| Formula | System | Theory | Remark | Result |
|---|---|---|---|---|
| bare Ru(0001) | reaction [C8H17O3P]H* + RuO4 → [C8H17O3P]ORuO2(OH)* at a full inhibitor layer of octylphosphonic acid (bound by OctPO3H2 → PC8H18O3* + ½ H2; 5.7 per nm²), 1.57 nm² cell | r2SCAN+rVV10 | - | reacting H–O bond distance at the saddle point 1.08 angstrom; reacting C–O bond distance at the saddle point 2.35 angstrom; reacting C–H bond distance at the saddle point 1.53 angstrom |
| a-HfO2 with a surface OH coverage of 6.7 per nm² | reaction O-H* + GaCl3 → O-GaCl2* + HCl at a full inhibitor layer of aniline (bound by aniline + OH* → C6H6N* + H2O; 4.2 per nm²), less one molecule per cell,, 1.19 nm² cell, gas at 10 Pa | transition-state theory on rev-vdW-DF2//r2SCAN+rVV10 | not checked against measurements; one patch of a glass that a learned potential made; with estimated vibrations | Arrhenius activation energy for reaction from the adsorbed state (250 °C) 0.71 eV; log10 of the first-order rate constant for reaction of the adsorbed species, in s⁻¹, at 250 °C 6.3; base-10 logarithm of the reverse rate coefficient in s⁻¹ at 250 °C 8.4; log10 of the reaction probability at 250 °C -2.0 |
| clean Cu(111) surface | reaction [C9H16N2]* + Ru(tmm)(CO)3 → [C9H16N2]Ru(tmm)(CO)2* + CO (Ru(tmm)(CO)3 = tricarbonyl(trimethylenemethane)ruthenium) at a full inhibitor layer of 1,3-diisopropylimidazol-2-ylidene (bound by IiPr → IiPr*; 1.3 per nm²), 1.48 nm² cell, gas at 10 Pa | transition-state theory on rev-vdW-DF2//r2SCAN+rVV10 | not checked against measurements; from a constrained structure, not a true saddle; the final products' energy is unknown; with estimated vibrations | log10 of the net turnover frequency in s⁻¹ at 150 °C, neglecting competing reactions -43.5; log10 of the net turnover frequency in s⁻¹ at 250 °C, neglecting competing reactions -35.4; log10 of the net turnover frequency in s⁻¹ at 350 °C, neglecting competing reactions -29.9 |
| clean Co(0001) surface | reaction Hf(NMe2)4 → Hf(NMe2)3* + NMe2* (Hf(NMe2)4 = tetrakis(dimethylamido)hafnium) at a full inhibitor layer of butanal (bound by butanal → C4H7O* + ½ H2; 6.1 per nm²), less one molecule per cell,, 1.47 nm² cell, gas at 10 Pa | transition-state theory on optB88-vdW//r2SCAN+rVV10 | not checked against measurements; a structure isn't fully relaxed; from a constrained structure, not a true saddle; the final products' energy is unknown; the reference layer relaxed to a lower form; with estimated vibrations | log10 of the net turnover frequency in s⁻¹ at 150 °C, neglecting competing reactions -42.2; log10 of the net turnover frequency in s⁻¹ at 250 °C, neglecting competing reactions -35.1; log10 of the net turnover frequency in s⁻¹ at 350 °C, neglecting competing reactions -30.3 |